DFT results

[DFT (PBE)] diamond cubic tin, uniaxially strained by -1% along [111]: D(E) averaged from about 0.2 eV below to about 0.2 eV above E_F = 0.072 states/eV per atom, energy relative to the unstrained structure = 0.711 meV per atom, stress along the uniaxial loading direction (positive for tension) = -0.643 GPa
[r2SCAN meta-GGA] WNi (Pm-3m): D(E) averaged from about 0.2 eV below to about 0.2 eV above E_F = 1.282 states/eV per atom, average v_F = 3.132 10⁵ m/s